Simulation summary

| Compound | Symmetry | Case | Method | Remark | Result |
|---|---|---|---|---|---|
| Si(100)-(2×1), with one F on each dimer atom | - | C atom (bonded to 3 H and N; C-N 1.45 Å; one of 3 alike) of intact adsorbed HfCp(NMe2)3, coverage 0.85 per nm² | r²SCAN ΔSCF on r²SCAN+rVV10 geometries | not checked against measurements; partly dissociated, with a bond stretched by over 18%; at best metastable, as a reacted form is lower | BE(C 1s) − BE(C 1s of C bound to 3 H and one N in gas-phase HfCp(NMe2)3) 0.79 eV; initial-state C 1s CLS (ref.: C bonded to 3 H and N in gas-phase HfCp(NMe2)3) 1.66 eV; final-state contribution to the C 1s core-level shift relative to C bonded to 3 H and N in gas-phase HfCp(NMe2)3 -0.87 eV |
| hydroxyl-covered anatase TiO2(001) with a terminal OH density of 4.7 × 10¹⁴ cm⁻² | - | C atom (in C2H4O; bonded to H, O and C, and to O of the surface) of reacted MeCHO (turned into C2H5O2 (with OH from the slab, on Ti)), areal coverage of 0.78 per square nanometer | PBEsol ΔSCF on r²SCAN+rVV10 geometries | not checked against measurements; the real surface's full reconstruction is left out; other products may be lower | core-level C 1s binding-energy shift (relative to C bonded to H, O and C in gaseous MeCHO) -0.95 eV |
| hydroxylated m-HfO2(-111) with 2.3 terminal OH, 2.3 bridging OH and 2.3 H2O per nm² | - | C atom (bonded to 2 H, C and S) of intact adsorbed EtSH, areal coverage of 0.76 per square nanometer | HSE06 ΔSCF on r²SCAN+rVV10 geometries | not checked against measurements | core-level C 1s binding-energy shift relative to C bonded to 2 H, C and S in gaseous EtSH -0.91 eV |
| bare (110)-oriented tungsten surface | - | C atom (bonded to 3 H and Al) of intact adsorbed AlMe2(OiPr), areal coverage of 0.88 per square nanometer | r²SCAN ΔSCF on r²SCAN+rVV10 geometries | not checked against measurements; at best metastable, as a reacted form is lower | C 1s core-level shift vs. C bonded to 3 H and Al in gaseous AlMe2(OiPr) (adsorbate-free surface work function added) -1.27 eV; initial-state part of the C 1s shift (relative to C bonded to 3 H and Al in gaseous AlMe2(OiPr), after adding the adsorbate-free surface's work function) 0.73 eV; final-state (screening) part of the C 1s shift (relative to C bonded to 3 H and Al in gaseous AlMe2(OiPr), after adding the adsorbate-free surface's work function) -2.00 eV |
| α-cristobalite SiO2(101) with 2.4 OSiMe3 and 2.4 OH per nm² | - | C atom (in C5H5F3O2; bonded to H and 2 C) of reacted trifluoroacetylacetone (enol) (turned into C6H8F3O2 (with CH3 from the slab, on Si)), coverage 0.61 per nm² | PBEsol ΔSCF on r²SCAN+rVV10 geometries | not checked against measurements; one of several forms of this termination; other products may be lower | core-level C 1s binding-energy shift (relative to C bonded to H and 2 C in gaseous Htfac) -1.95 eV |
| bare (110)-oriented molybdenum surface | - | C atom (bonded to H, N and C, and to Mo of the surface; one of 2 alike) of intact adsorbed imidazole, areal coverage of 0.89 per square nanometer | RPBE ΔSCF on r²SCAN+rVV10 geometries | not checked against measurements | core-level C 1s binding-energy shift (relative to C bonded to H, C and N in gaseous imidazole, a mean over 2 such atoms, after adding the adsorbate-free surface's work function) -1.83 eV |
| bare (111)-oriented iridium surface | - | C atom (in C5H4; bonded to H and 2 C, and to Ir of the surface; C-C 1.42 to 1.48 Å, C-surface Ir 2.32 Å; one of 2 alike) of the adsorbed product of the step C5H5* → C5H4* + H* (earlier: Cp is adsorbed alone), areal coverage of 0.98 per square nanometer | PBEsol ΔSCF on r²SCAN+rVV10 geometries | not checked against measurements; the product may have lower forms | core-level C 1s binding-energy shift (relative to C bonded to H and 2 C in gaseous CpH, C-C 1.35 to 1.46 Å, after adding the adsorbate-free surface's work function) -0.45 eV |
| hafnium zirconium oxide (HfZrO4) | #7 | La–C complex (LaHf–CO), polar orthorhombic phase, Hf and Zr in alternate (001) planes, charge +1, on the O site with 2 Hf at 2.12 to 2.24 Å and 2 Zr at 2.15 to 2.26 Å, atom: C with 2 O at 1.49 to 1.50 Å, 2 Zr at 2.16 to 2.36 Å, 1 Hf at 2.48 Å and 1 La at 2.77 Å, part of the defect | PBEsol ΔSCF on r²SCAN geometries | such values missed their lab check | C 1s core-level binding energy shift relative to substitutional C on the O site in charge state -2 5.38 eV |
| germanium (100) surface (2×1) whose dimers each carry one hydrogen atom and one OH group, with all the groups on the same side of the row | - | C atom (in C5H5Mg; bonded to H, 2 C and Mg; one of 5 alike) of the adsorbed product of the step O-H* + MgCp2 → O-Mg(C5H5)* + CpH, areal coverage of 0.78 per square nanometer | HSE06 ΔSCF on r²SCAN+rVV10 geometries | not checked against measurements; the product may have lower forms | carbon 1s core-electron binding energy shift (ΔCEBE) relative to the C site bonded to H, 2 C and Mg in a free magnesocene molecule -1.35 eV |
| bare TiN(100) | - | C atom (in C4H10O3P; bonded to 2 H and 2 C; one of 2 alike) of reacted BuPO3H2 (split into C4H10O3P (on Ti) and H (on Ti)), coverage 0.56 per nm² | PBEsol ΔSCF on r²SCAN+rVV10 geometries | not checked against measurements; other products may be lower; the hole is probably overscreened in this small cell; a charge-transfer final state, so the main line may lie higher | core-level C 1s binding-energy shift (relative to C bonded to 2 H and 2 C in gaseous BuPO3H2, a mean over 2 such atoms, after adding the adsorbate-free surface's work function) -1.78 eV |
| SiO2 on the polar faces of 4H-SiC | - | C atom (bonded to 1 H at 1.08 Å and 3 Si at 1.89 to 2.13 Å; 3.1 Å from the defect's centre; 0.5 Å into the amorphous SiO2 from the interface at the Si face (0001) of 4H-SiC) at interstitial H (charge -1; 0.6 Å into the amorphous SiO2 from the interface at the Si face (0001) of 4H-SiC) in a stack | PBEsol ΔSCF on HSE06 geometries | atoms' shifts narrowly missed their lab check; one small model of the interface; atoms move off their sites | C 1s BE shift vs. the same atom without the defect -1.66 eV; initial-state part of the defect-induced C 1s BE shift (same atom, with vs. without the defect) -1.76 eV; final-state contribution to the C 1s core-level shift relative to the same atom without the defect 0.10 eV |
| bare (0001)-oriented ruthenium surface | - | C atom (in C6H6N; bonded to H and 2 C, and to Ru of the surface; C-C 1.43 to 1.44 Å, C-surface Ru 2.17 Å; one of 3 alike) of the adsorbed product of the step aniline → NHPh* + H* (aniline dissociates at a bond to H), areal coverage of 0.99 per square nanometer | r²SCAN ΔSCF on r²SCAN+rVV10 geometries | not checked against measurements; the product may have lower forms | core-level C 1s binding-energy shift (relative to C bonded to H and 2 C in gaseous aniline, C-C 1.39 to 1.40 Å, after adding the adsorbate-free surface's work function) -0.61 eV; initial-state part of the C 1s shift (relative to C bonded to H and 2 C in gaseous aniline, C-C 1.39 to 1.40 Å, after adding the adsorbate-free surface's work function) 2.01 eV; final-state (screening) part of the C 1s shift (relative to C bonded to H and 2 C in gaseous aniline, C-C 1.39 to 1.40 Å, after adding the adsorbate-free surface's work function) -2.62 eV |
| bare Ta(110) | - | C atom (in C2H5; bonded to 2 H and C, and to 3 Ta of the surface) of reacted GaEt3 (split into C2H5Ga (on Ta), C2H5 (on Ta), C2H4 (on Ta) and H (on Ta)), coverage 0.81 per nm² | r²SCAN ΔSCF on r²SCAN+rVV10 geometries | not checked against measurements; other products may be lower | core-level C 1s binding-energy shift (relative to C bonded to 2 H, C and Ga in gaseous GaEt3, after adding the adsorbate-free surface's work function) 0.12 eV; initial-state part of the C 1s shift (relative to C bonded to 2 H, C and Ga in gaseous GaEt3, after adding the adsorbate-free surface's work function) 2.92 eV; final-state (screening) part of the C 1s shift (relative to C bonded to 2 H, C and Ga in gaseous GaEt3, after adding the adsorbate-free surface's work function) -2.80 eV |
| clean (111) surface of Cu2O | - | C atom (bonded to H, 2 C and Hf; one of 5 alike) of intact adsorbed HfCp(NMe2)3, areal coverage of 0.81 per square nanometer | HSE06 ΔSCF on r²SCAN+rVV10 geometries | not checked against measurements; another termination may be more stable; the surface is metastable, as it has a lower form; partly dissociated, with a bond stretched by over 18%; less sure, as electrons probably drifted into a level that the hole pulls down | C 1s ΔBE relative to C bound to H, 2 C and Hf in gaseous CpHf[N(CH3)2]3 0.31 eV |
| bare (111)-oriented copper surface | - | C atom (in a molecule with no bond to the surface; bonded to H and 2 C; one of 2 alike) of intact adsorbed pyrrole, areal coverage of 1.14 per square nanometer | PBEsol ΔSCF on r²SCAN+rVV10 geometries | not checked against measurements; a charge-transfer final state, so the main line may lie higher | core-level C 1s binding-energy shift (relative to C bonded to H and 2 C in gaseous pyrrole, after adding the adsorbate-free surface's work function) -0.48 eV |
| alpha-Al2O3 | - | Hf–C complex (HfAl–CO), charge -1, atom: C with 3 Al at 1.85 to 1.94 Å and 1 Hf at 1.97 Å, part of the defect | HSE06 ΔSCF on r²SCAN geometries | such values missed their lab check | C 1s core-level binding energy shift relative to substitutional C on the Al site in charge state +1 -13.33 eV |
| clean Si0.5Ge0.5(100)-p(2×2) with buckled dimers | - | C atom (bonded to 3 H and C) of intact adsorbed EtSH, areal coverage of 0.82 per square nanometer | PBEsol ΔSCF on r²SCAN+rVV10 geometries | not checked against measurements; one random arrangement of the alloy | C 1s binding energy shift relative to C bonded to 3 H and C in gas-phase ethanethiol -0.60 eV |
| 4H-SiC | - | O–Ti complex (O_{i}–Ti_{Si}), 4H polytype, charge -2, on the Si site with 4 C at 1.88 to 1.89 Å, atom: C with 3 Si at 1.82 to 1.90 Å and 1 Ti at 2.06 Å, 2.1 Å from the defect | PBEsol ΔSCF on r²SCAN geometries | such values missed their lab check | C 1s core-level shift relative to the same site in the perfect crystal -1.61 eV; C 1s BE shift referenced to the mean over C sites in the pristine host -1.63 eV |
| pristine β-Si3N4(0001) | - | C atom (bonded to 3 H and Pt; C-Pt 2.03 Å; one of 2 alike) of intact adsorbed Pt(MeCp)Me3, areal coverage of 0.67 per square nanometer | r²SCAN ΔSCF on r²SCAN+rVV10 geometries | not checked against measurements; the surface is metastable, as it has a lower form; partly dissociated, with a bond stretched by over 18%; at best metastable, as a reacted form is lower | core-level C 1s binding-energy shift (relative to C bonded to 3 H and Pt in gaseous Pt(MeCp)Me3) 0.04 eV; initial-state part of the C 1s shift (relative to C bonded to 3 H and Pt in gaseous Pt(MeCp)Me3) 1.25 eV; final-state (screening) part of the C 1s shift (relative to C bonded to 3 H and Pt in gaseous Pt(MeCp)Me3) -1.21 eV |
| bare TiSi2 (001) substrate (C54 phase) | - | C atom (bonded to O and Mo, and to 2 Si and Ti of the surface; one of 2 alike) of intact adsorbed Mo(CO)6, areal coverage of 0.64 per square nanometer | r²SCAN ΔSCF on r²SCAN+rVV10 geometries | not checked against measurements; the thin slab distorts; the surface is metastable, as it has a lower form; at best metastable, as a reacted form is lower | C 1s core-level shift (work function of the adsorbate-free surface added) with respect to C bound to O and Mo in gaseous molybdenum hexacarbonyl -5.48 eV; initial-state part of the C 1s shift (relative to C bonded to O and Mo in gaseous hexacarbonylmolybdenum, after adding the adsorbate-free surface's work function) -2.06 eV; final-state (screening) part of the C 1s shift (relative to C bonded to O and Mo in gaseous hexacarbonylmolybdenum, after adding the adsorbate-free surface's work function) -3.42 eV |
| β-Ga2O3 | #12 | Ti–C complex (TiGa–CO), charge -1, on the O site with 4 Ga at 1.87 to 2.07 Å and the Ga site with 6 O at 1.94 to 2.07 Å, atom: C with 3 Ga at 1.88 to 2.00 Å and 1 Ti at 1.93 Å, part of the defect | HSE06 ΔSCF on r²SCAN geometries | such values missed their lab check | C 1s binding energy minus that of interstitial carbon in charge state +4 -11.91 eV |
| bare monoclinic ZrO2(-111) | - | C atom (in C2H6N; bonded to 3 H and N; C-N 1.44 Å; one of 3 alike) of the adsorbed product of the step Hf(NMe2)3* → Hf(NMe2)2* + NMe2* (earlier: Hf(NMe2)4 dissociates at its bond to NMe2), coverage 0.75 per nm² | PBEsol ΔSCF on r²SCAN+rVV10 geometries | not checked against measurements; the product may have lower forms | C 1s core-level shift (CLS) vs. C bonded to 3 H and N in gas-phase TDMAH, averaged over 8 such atoms -0.68 eV |
| bare Ti(0001) | - | C atom (in C5H7O; bonded to 2 C and O, and to 2 Ti of the surface) of reacted acetylacetone (enol) (split into C5H7O (on Ti), O (on Ti) and H (on Ti)), coverage 0.84 per nm² | r²SCAN ΔSCF on r²SCAN+rVV10 geometries | not checked against measurements; other products may be lower | core-level C 1s binding-energy shift (relative to C bonded to O and 2 C in gaseous Hacac, 1.31, 1.38 and 1.49 Å from its heavy neighbours, after adding the adsorbate-free surface's work function) -2.82 eV; initial-state part of the C 1s shift (relative to C bonded to O and 2 C in gaseous Hacac, 1.31, 1.38 and 1.49 Å from its heavy neighbours, after adding the adsorbate-free surface's work function) 0.33 eV; final-state (screening) part of the C 1s shift (relative to C bonded to O and 2 C in gaseous Hacac, 1.31, 1.38 and 1.49 Å from its heavy neighbours, after adding the adsorbate-free surface's work function) -3.15 eV |
| bare (111)-oriented platinum surface | - | C atom (bonded to 3 H and O) of intact adsorbed MeOH, areal coverage of 0.94 per square nanometer | PBEsol ΔSCF on r²SCAN+rVV10 geometries | not checked against measurements | core-level C 1s binding-energy shift (relative to C bonded to 3 H and O in gaseous MeOH, after adding the adsorbate-free surface's work function) -1.06 eV |
| bare θ-TaN(0001), ending in Ta | - | C atom (in C4H12NSi; bonded to 3 H and Si, and to Ta of the surface) of reacted SiMe3(NMe2) (split into C4H12NSi (on Ta), CH2 (on Ta) and H (on Ta)), areal coverage of 1.12 per square nanometer | RPBE ΔSCF on r²SCAN+rVV10 geometries | not checked against measurements; the surface is metastable, as it has a lower form; other products may be lower | core-level C 1s binding-energy shift (relative to C bonded to 3 H and Si in gaseous SiMe3(NMe2), after adding the adsorbate-free surface's work function) -0.81 eV |
| clean (110) surface of In0.5Ga0.5As | - | C atom (bonded to 2 O and C) of intact adsorbed acetic acid, areal coverage of 0.69 per square nanometer | r²SCAN ΔSCF on r²SCAN+rVV10 geometries | not checked against measurements; the alloy is an ordered stand-in; less sure, as electrons probably drifted into a level that the hole pulls down | ΔBE(C 1s) vs. C bonded to 2 O and C in AcOH(g) -1.76 eV; C 1s BE shift due to final-state effects (ref. C bound to 2 O and C in AcOH vapour) -3.39 eV |